Ni<sub>8</sub>Zn<sub>2</sub>Ga<sub>3</sub>Ge<sub>3</sub> in No. 146 by DFT-PBE -> density 8.39 g/cm³, energy above competing phases 3 meV/atom, cohesive energy 4.03 eV/atom, states at Fermi level 0.19 per eV per atom